Calculated properties

Q: What does DFT-HSE06 give for a (110)-oriented Mg4GaSn5 surface [P4/mmm, #123] (film thickness 4.7 Å)?
A: The work function is 4.24 eV.

Q: What does DFT-PBEsol give for a (110)-oriented Co2Ni3 surface [I4/mmm, #139] (film thickness 6.9 Å)?
A: The work function is 4.90 eV.

Task: estimate the DFT-HSE06 result for a (001)-oriented PdNi2B surface [Cmcm, #63] (film thickness 6.6 Å).
Answer: work function 4.24 eV

Task: estimate the DFT-PBEsol result for the (10-10) surface of YbZnSn [P63mc] (15.9 Å film).
Answer: work function 4.51 eV

Task: estimate the DFT (LDA) result for a (100)-oriented LaScRhSi2 surface [I-4m2, #119] (film thickness 8.3 Å).
Answer: work function 3.59 eV

Q: What does DFT-PBEsol give for a (11-20)-oriented Au3Cu surface [R-3m, #166] (film thickness 7.1 Å)?
A: The work function is 4.96 eV.

Q: What does vdW-DF-C09 give for a (001) slab of Ru2Co3 (approx. thickness: 13 Å, orientation: {110} (parent cubic basis), substitution: Cu for outermost Ru)?
A: The work function is 4.48 eV.

Q: What does DFT-PBEsol give for a (110)-oriented Sc5Co4Ga surface [P4/mmm, #123] (film thickness 8.8 Å)?
A: The work function is 3.89 eV.

Q: What does optB86b-vdW give for a (0001)-oriented Ni3Sn4 surface [R-3m, #166] (film thickness 8.7 Å)?
A: The work function is 4.04 eV.

Task: estimate the GAM result for a (100) slab of Zr2Ge (approximately 8 Å thick, with Si on the outermost Ge sites).
Answer: work function 3.37 eV

Task: estimate the vdW-DF result for a (001) slab of La3Pt2Cu4 (thickness ≈ 8 Å, indexed as {10-11} in the underlying hexagonal cell, Ag substituted for the outermost Cu).
Answer: work function 3.15 eV

Q: What does HISS give for the (100) surface of SrAgCu [I-4m2] (4.3 Å film)?
A: The work function is 3.26 eV.

Task: estimate the DFT-PBEsol result for a (010)-oriented MgPt2Si2 surface [C2/m, #12] (film thickness 10.3 Å).
Answer: work function 4.47 eV

Task: estimate the DFT-HSE06 result for As substituting for Se in a sheet of Sn3S4Se2 (25% As) (remark: doubtful).
Answer: work function 6.41 eV

Task: estimate the r2SCAN+rVV10 result for a (001)-oriented TaNi surface [P4/nmm, #129] (film thickness 5.8 Å).
Answer: work function 4.68 eV

Task: estimate the mTASK result for a (11-20)-oriented ordered ScSe0.5S0.5 surface [R3m, #160] (film thickness 9.1 Å).
Answer: work function 2.17 eV